DFT results

| Formula | Space group | Case | measured | Functional | Work function [eV] |
|---|---|---|---|---|---|
| ZrIrSn | P-62m | (30-32) surface | - | DFT-r2SCAN | 4.19 |
| (001)-oriented ZrTi2Bi surface | Cmcm, #63 | - | - | DFT-r2SCAN | 3.80 |
| (301)-oriented Ru2TaGe surface | I4/mmm, #139 | - | - | r2SCAN+rVV10 | 4.63 |
| (102)-oriented Ta2Mn surface | I4/mmm, #139 | treated as non-magnetic | - | DFT-r2SCAN | 4.42 |
| Ho2Al3 | Fdd2 | (010) surface | - | DFT-r2SCAN | 3.40 |
| Sm5Zn4In | P4/mmm | (110) surface | - | DFT-r2SCAN | 3.41 |
| (010)-oriented EuI3 surface | Cmcm, #63 | - | - | r2SCAN+rVV10 | 6.42 |
| (10-11)-oriented NiAs-type CrSb surface | P6_3/mmc, #194 | - | - | DFT-r2SCAN | 4.14 |
| (100)-oriented C15 SrIr2 surface | - | - | - | DFT-r2SCAN | 3.27 |
| (101)-oriented NbPdB surface | Pnma, #62 | - | - | DFT-r2SCAN | 4.62 |
| (211)-oriented L12 TiPd3 surface | Pm-3m, #221 | - | - | DFT-r2SCAN | 4.48 |
| (201)-oriented Fe4Co5Ge surface | C2/m, #12 | - | - | DFT-r2SCAN | 4.30 |
| (210)-oriented OsSi surface | Pm-3m, #221 | - | - | DFT-r2SCAN | 4.86 |
| (101)-oriented ScFeSi surface | Pnma, #62 | - | - | DFT-r2SCAN | 3.34 |
| (10-12)-oriented In2BiSe surface | P-3m1, #164 | - | - | r2SCAN+rVV10 | 4.71 |
| Ag | Fm-3m | (001) surface | work function 4.64 eV (fcc, single crystal, (001) face) | DFT-r2SCAN | 4.23 |
| (111)-oriented La2Cu2In surface | P4/mbm, #127 | - | - | DFT-r2SCAN | 2.97 |
| (201)-oriented Fe2RhB2 surface | P4/mbm, #127 | - | - | DFT-r2SCAN | 4.95 |
| (201)-oriented U2Ru2Sn surface | P4/mbm, #127 | - | - | DFT-r2SCAN | 3.58 |
| (100)-oriented U3Co2Si7 surface | Cmmm, #65 | - | - | DFT-r2SCAN | 3.93 |
| (100)-oriented ε1-Cu3Ge surface | - | - | Cu3Ge (ε1 (orthorhombic), Pmmn): work function 4.47 eV (film, epitaxial on c-plane sapphire, twinned, average over surface, KPFM) | DFT-r2SCAN | 4.83 |
| (111)-oriented IrZn3 surface | Pm-3m, #221 | - | - | DFT-r2SCAN | 4.78 |
| (001)-oriented NiSnP surface | Pbca, #61 | treated as non-magnetic | - | DFT-r2SCAN | 4.04 |
| (310)-oriented Ti3CBi surface | Pm-3m, #221 | - | - | r2SCAN+rVV10 | 3.70 |